- WReC2 [P63/mmc], (10-11) surface: r²SCAN work function 4.67 eV
- hexagonal indium molybdenum nitride (In$_{2}$Mo$_{3}$N$_{6}$) [P6$_{3}$/mcm, no. 193], NM calculation: r²SCAN volume 11.4 Å³ per atom
- trigonal B$_{34}$O$_{9}$S$_{28}$ [P3, no. 143]: r²SCAN+rVV10 shear modulus 37 GPa, Young's modulus 92 GPa
- trigonal copper gold titanium selenide (CuAu$_{2}$TiSe$_{4}$) [P$\bar{3}$, no. 147]: r²SCAN+rVV10 energy of formation -0.36 eV per atom